Compound	System	Method	Remark	Surface stress f along the 5.13 Å cell axis (f > 0 for tension) [N/m]	Diagonal component of the surface stress tensor perpendicular to the 5.13 Å lattice vector (tension taken as positive) [N/m]	Unsigned shear surface stress along the cell's 5.13 Å side [N/m]
m-ZrO$_{2}$ (011) slab in vacuum (P21/c, 8 cation layers)	double-sided NH$_{3}$ adsorption, 1 per side per 38 Å² cell	r2SCAN+rVV10	not checked against measurements	-2.49	1.64	0.02